Ga3AlP4 (space group P-43m), Mn on Al's site, an ordered alloy / r²SCAN with HSE06 band edges (remark: such peaks were too low in GaN; this method missed its lab check on levels) / emission peak energy for radiative electron capture in charge state 0: 1.36 eV
BiSbTe3 (space group P2/m), interstitial Ru atom (Ru_i), an ordered alloy / r²SCAN+rVV10 with HSE06 band edges (remark: an unsure finite-size correction; a lower state may be missing; such peaks were too low in GaN; this method missed its lab check on levels) / emission peak energy for radiative electron capture in charge state -1: 0.20 eV
trigonal YOF, Y-site Au (Au_Y) / r²SCAN with HSE06 band edges (remark: such peaks were too low in GaN) / emission peak energy for radiative electron capture in charge state -1: 1.82 eV
Ge4SeS3 (space group P-1), interstitial Cu atom (Cu_i), an ordered alloy / r²SCAN+rVV10 with HSE06 band edges (remark: a lower state may be missing; such peaks were too low in GaN) / PL peak position for radiative hole capture by the -1 charge state: 0.66 eV
Al4Sb3As (space group P-43m), Sb-site H (H_Sb), an ordered alloy / r²SCAN+rVV10 with HSE06 band edges (remark: such peaks were too low in GaN) / emission peak energy for radiative electron capture in charge state +2: 0.48 eV
MgZnO2 (space group Pmc21), Mg-site Pt (Pt_Mg), an ordered alloy / r²SCAN with HSE06 band edges (remark: such peaks were too low in GaN) / PL peak position for radiative hole capture by the 0 charge state: 1.18 eV
MgZn7Se8 (space group F-43m), K on Mg's site, an ordered alloy / r²SCAN with HSE06 band edges + a polaron self-interaction correction (remark: such peaks were too low in GaN; this method missed its lab check on levels) / emission peak energy for radiative electron capture in charge state 0: 1.25 eV
stibnite Sb2S3, Sb-site C (C_Sb), on the 4c site with 5 S neighbours at a mean 2.70 Å / r²SCAN+rVV10 with HSE06 band edges (remark: such peaks were too low in GaN; this method missed its lab check on levels) / PL peak position for radiative hole capture by the -1 charge state: 1.27 eV
ferroelectric LiTaO3 (space group R3c), Li-site Au (Au_Li) / r²SCAN with HSE06 band edges (remark: such peaks were too low in GaN) / emission peak energy for radiative electron capture in charge state +2: 1.88 eV